Calculated properties

Within RPBE, a neutral Ga-on-Te antisite (Ga_Te) in a sheet of GaTe (36-site supercell) (remark: doubtful) is found to have a net spin magnetisation per cell of 1 μB.
Within PBE+D3(BJ), P substituting for Se in Janus SnSSe [P3m1] (under +0.75% of biaxial strain in the (0001) plane, 1 in 9) (remark: doubtful: the moment doesn't fit the electron count, so bands are partly filled on this k-mesh) is found to have a net spin magnetisation per cell of 0.532 μB and a maximum site-projected spin moment of 0.115 μB.
Within DFT (PBE), a Te atom occupying a P lattice site (Te_P) (next to 3 Li and 6 Mg) in MgLiP [P-62m] (11.1% Te substitution) (remark: doubtful) is found to have a net spin magnetisation per cell of 0.333 μB and a maximum site-projected spin moment of 0.010 μB.
Within r2SCAN meta-GGA, a Ga atom occupying a Ge lattice site (Ga_Ge) in MgCoGeO4 [Imma] (substituted fraction x = 1/4) (remark: doubtful) is found to have a net spin magnetisation per cell of 0.000 μB and a maximum site-projected spin moment of 2.555 μB.
A neutral missing Si atom (v_Si) (4-fold site) in Ge2SiN4 [R3m] (28-site supercell) was studied in DFT (PBE) (remark: doubtful: the moment doesn't fit the electron count, so bands are partly filled on this k-mesh), where its net spin magnetisation per cell equals 0.692 μB and its maximum site-projected spin moment equals 0.177 μB.
Within DFT (PBE), a N atom occupying an O lattice site (N_O) (site 1 of 2) in TiSiO4 [C2] (4.17% N doping, in-plane biaxial strain of +0.5%, (110) orientation (pseudocubic {100})) is found to have a net spin magnetisation per cell of 1 μB and a maximum site-projected spin moment of 0.528 μB.
Within DFT-LDA, a neutral missing vanadium atom (Va_V) in MoVSeTe3 [P3m1] (24-site supercell) (remark: doubtful) is found to have a net spin magnetisation per cell of 0.000 μB.
Within r2SCAN+rVV10, a neutral missing Si atom (v_Si) (next to 1 Si and 3 Sn) in Sn3Si5 [P-43m] (32-site supercell) (remark: doubtful) is found to have a net spin magnetisation per cell of 0.378 μB and a maximum site-projected spin moment of 0.077 μB.
A Te atom occupying a S lattice site (Te_S) (4-fold site) in CuCrS2 [R3m] (substituted fraction x = 1/14) was studied in AM05, where its net spin magnetisation per cell equals 21 μB and its maximum site-projected spin moment equals 2.601 μB.
Within DFT (PBE), a P atom occupying an O lattice site (P_O) (next to 2 Mg and 4 Zn) in MgZn3O4 [Pm-3m] (substituted fraction x = 1/16) (remark: doubtful: the moment doesn't fit the electron count, so bands are partly filled on this k-mesh) is found to have a net spin magnetisation per cell of 0.849 μB and a maximum site-projected spin moment of 0.270 μB.
A Te atom occupying a Br lattice site (Te_Br) (site 3 of 3) in Cs2ZnBr4 [Pnma] (substituted fraction x = 1/16) was studied in DFT (PBE), where its net spin magnetisation per cell equals 1.002 μB and its maximum site-projected spin moment equals 0.425 μB.
A N atom occupying an O lattice site (N_O) in tetragonal GeO2 (substituted fraction x = 1/16) was studied in BLYP, where its net spin magnetisation per cell equals 1 μB and its maximum site-projected spin moment equals 0.577 μB.
Within DFT (PBEsol), a neutral missing vanadium atom (Va_V) in VNiSi [F-43m] (24-site supercell) is found to have a net spin magnetisation per cell of 1.664 μB and a maximum site-projected spin moment of 0.206 μB.
A neutral missing C atom (v_C) in MgPbC2N4 [C2/m] (32-site supercell) was studied in DFT (PBE) (remark: doubtful), where its net spin magnetisation per cell equals 0.171 μB and its maximum site-projected spin moment equals 0.028 μB.
A P atom occupying an O lattice site (P_O) in stishovite (SiO2) [P42/mnm] (substituted fraction x = 1/16) was studied in WC, where its net spin magnetisation per cell equals 1 μB and its maximum site-projected spin moment equals 0.712 μB.
Within revPBE, a neutral missing Bi atom (v_Bi) (site 1 of 2) in MgBi2TiO6 [R3] (30-site supercell) (remark: doubtful: the moment doesn't fit the electron count, so bands are partly filled on this k-mesh) is found to have a net spin magnetisation per cell of 0.812 μB and a maximum site-projected spin moment of 0.134 μB.